DFT results

compound; symmetry; case; theory; surface energy [J/m2]
YZrNi2; P21/m; (11-2) surface, no spin; r2SCAN meta-GGA; 1.5
Nb5Si3B; P63/mcm; (10-12) surface; r2SCAN meta-GGA; 2.4
beta-Nb2N; -; (10-10) facet; GGA-PBEsol; 3.0
AgPdTb2; P4/mmm, no. 123; (103) facet; r2SCAN meta-GGA; 1.1
Ta4SiC2; P6_3/mmc, no. 194; (20-23) facet; r2SCAN meta-GGA; 2.7
ordered HgSe0.25S0.75; Pmn2_1, no. 31; (110) facet; r²SCAN+rVV10; 0.3
CsN3O4; Pca21; (100) surface; r2SCAN meta-GGA; 0.1
Pt5SrSi2; Immm, no. 71; (121) facet; r2SCAN meta-GGA; 1.2
Mg3Te2Se; Cmc2_1, no. 36; (310) facet; r²SCAN+rVV10; 0.5
delta-AuSn; P63/mmc; (21-30) surface; r2SCAN meta-GGA; 0.7
TiSe3; P2_1/m, no. 11; (101) facet; r²SCAN+D4; 0.2
CrIn7Cu8Se8S8; C2, no. 5; (100) facet; r2SCAN meta-GGA; 0.5
Hf4InN3; P6_3/mmc, no. 194; (10-11) facet; r2SCAN meta-GGA; 2.0
MgZn4Se5; P3m1; (10-10) surface; r2SCAN meta-GGA; 0.4
Sc4AsS2; Cmcm, no. 63; (130) facet; r²SCAN+rVV10; 1.1
Sc3Ge7; Cmmm, no. 65; (010) facet; r²SCAN+rVV10; 1.1